DFT results

MoO(OH)Cl2 adsorbed on Mo(321) by rev-vdW-DF2 → d_min(Mo_ads-Mo_surf) 2.65 Å, d_min(Cl–Mo), adsorbate Cl to surface Mo 2.53 Å, d_min(O–Mo), adsorbate O to surface Mo 1.96 Å, maximum Mo-Cl bond length within the adsorbate 2.67 Å, maximum Mo-O bond length within the adsorbate 2.06 Å, intra-adsorbate O–H bond length 0.98 Å
MoO2(NH3)Cl2/β-Mo2N(001) (mixed Mo/N termination) by rev-vdW-DF2 → d_min(Mo_ads-Mo_surf) 2.71 Å, d_min(Cl–Mo), adsorbate Cl to surface Mo 2.47 Å, d_min(O–Mo), adsorbate O to surface Mo 1.97 Å, intra-adsorbate Mo–Cl bond length 2.54 Å, intra-adsorbate Mo–N bond length 2.29 Å, intra-adsorbate N–H bond length 1.02 Å